First-principles data

- polar orthorhombic (Pca21) HfO2 with Ca on 6.25% of the cation sites and Nb on 12.5% of the cation sites, stress-free, one quasi-random Hf26Nb4Ca2O64 cell: r2SCAN+rVV10 (remark: not checked against measurements) unit-cell edge length a 5.234 angstrom, lattice constant b 5.015 angstrom, cell parameter c 5.063 angstrom
- perovskite SrZrO3 with 2 Gd substituting for Sr and 1 Sr vacancy per 8 formula units, lowest-energy ordering sampled, stress-free Pm structure, pseudocubic axes labeled so that a ≤ b ≤ c: r2SCAN+rVV10 (remark: not checked against measurements) unit-cell edge length a 4.043 angstrom, lattice parameter b 4.069 angstrom, unit-cell edge length c 4.080 angstrom, volume per formula unit 67.12 Å³, average cation–anion–cation bond angle between linked octahedra 151.8 degrees, maximum deviation of the cell angles from 90° 1.0 degrees
- Be-Sn co-doped h-BN-like GaN (4.17% Be, 4.17% Sn of cation sites), constrained to be planar, σ = 0, single SQS configuration, Ga44Be2Sn2N48: r²SCAN (remark: not checked against measurements) unit-cell edge length a 3.292 angstrom, cell parameter c 4.807 angstrom
- WC (P-6m2), WC-type, at a hydrostatic pressure of 4 GPa: r²SCAN lattice parameter along the a axis 2.902 angstrom, cell parameter along the c axis 2.828 angstrom; vs experiment: WC (WC type, P-6m2) at ambient pressure: a = 2.9, c = 2.828 Å
- planar-constrained hexagonal h-GaN with 8.33% of the cations replaced by In, on a wurtzite-phase (0001) template at -2% epitaxial strain, single quasirandom Ga44In4N48 supercell: r2SCAN+rVV10 (remark: not checked against measurements) unit-cell edge length a 3.143 angstrom, cell parameter c 5.585 angstrom
- cubic zinc-blende ZnO with Sc substituted on 12.5% of the cation sites and 6.25% of the cation sites left vacant for charge compensation, σ = 0, single SQS configuration, Zn39Sc6O48: r2SCAN+rVV10 unit-cell edge length a 4.533 angstrom
- wurtzite GaN with 4.17% of the anions replaced by As, Ga48N46As2 supercell, zero stress: DFT-LDA (remark: not checked against measurements) unit-cell edge length a 3.185 angstrom, cell parameter c 5.191 angstrom
- In-Y co-doped h-BN-like AlN (4.17% In, 4.17% Y of cation sites), constrained to be planar, σ = 0, single SQS configuration, Al44In2Y2N48: GGA-PBEsol (remark: not checked against measurements) unit-cell edge length a 3.348 angstrom, cell parameter c 4.234 angstrom